According to r2SCAN+rVV10, wurtzite Al0.83Sc0.17N containing 2.08 at.% indium relative to total cations (zero stress, one Al39Sc8InN48 special quasirandom structure (SQS)) has an effective coordination number of Al of 4.0, a mean Al bond length of 1.900 angstrom, an effective coordination number of In of 4.0, a mean In bond length of 2.100 angstrom, an effective coordination number of Sc of 4.0 and a mean Sc bond length of 2.063 angstrom. According to CCSD(T)//ωB97X-D3(BJ), the gas-phase electron-impact dissociative ionization PF4 + e⁻ → F⁺ + PF3 + 2e⁻ (remark: not checked against measurements) has a thermochemical threshold at 0 K of 19.65 eV. According to ωB97M-V//ωB97X-D3(BJ), the gas-phase dissociative ionization e⁻ + AlMe(NMe2) → AlMe⁺ + NMe2 + 2 e⁻ (remark: not checked against measurements) has a thermochemical threshold at 0 K of 9.95 eV. At the r2SCAN-D4/SMD//B3LYP-D4 level, the NbO(OH)2-NHNbO(OH)2 + H2O reaction (aq, Nb–N cleavage, cluster model of oxidized Nb nitride surface) (hydrolytic cleavage in neat water with 3 additional explicit waters) (remark: this method missed its lab check; the change with temperature is unreliable; the metal has fewer neighbors than in many solids, so may react far more easily than its film; the metal may hold too few waters; ωB97M-V's barriers on metals are below measured ones; forms with a further bridge, which can be much lower, were left out) shows a log10 of the Eyring rate constant per bond (s⁻¹) in pure water at 80 °C of 9.2 and a log10 of the Eyring rate constant per bond (s⁻¹) in pure water at 160 °C of 10.0. At the r2SCAN+rVV10 level, (0001)-oriented GaN with OH (θ = 0.75) and H2O (θ = 0.25) preadsorbed on separate top Ga atoms, plus HF adsorbed at an areal density of 3.8 × 10¹⁴ cm⁻² (in-plane supercell area: 1.05 nm2) (remark: a rebuilt layer, which a real surface needn't reach; the polar slab has an unscreened field; the starting surface has a lower form) shows a Q_Bader (mean) of added H bound to 1 N of 0.41 e and a mean H-N bond distance for added H coordinated to 1 N of 1.023 angstrom. At the r2SCAN+rVV10 level, the etch step (*Si)2(*SiF)SiF + MeOH(g) → (*Si)2(*SiF)Si(OCH3) + HF(g) (MeOH replacing F) on Si(100)-(2×1), with one F on each dimer atom (1.18 nm² cell) (remark: its k-points omit Γ, so the gap may be too wide) shows an E_LUMO − E_vac of the slab (after the step, any gaseous product desorbed) of -4.83 eV. According to ωB97X-D3(BJ), the gas-phase ligand exchange SiCl(CH3)3 + SiH2Cl2 → SiCl2(CH3)2 + SiH2ClCH3 has a Si–C bond distance (reacting bond, first reactant) of 1.86 angstrom, a BO_Mayer(Si–C) of the reacting bond in reactant 1 of 1.15, a Hirshfeld atomic charge on silicon in reactant 1 of 0.39 e, a second reactant's reacting Si–Cl bond length of 2.04 angstrom, a BO_Mayer(Si–Cl) of the reacting bond in reactant 2 of 1.18 and a q_Hirshfeld(Si) in reactant 2 of 0.35 e. At the rev-vdW-DF2 level, SiN on Ir(111) shows a net adsorbate charge (Bader partitioning of the electron density) of -0.12 e, a ΔΦ (after minus before adsorption) at one adsorbate per 1.03 nm² of -0.21 eV and a highest harmonic vibrational frequency of the adsorbate of 618 cm^-1.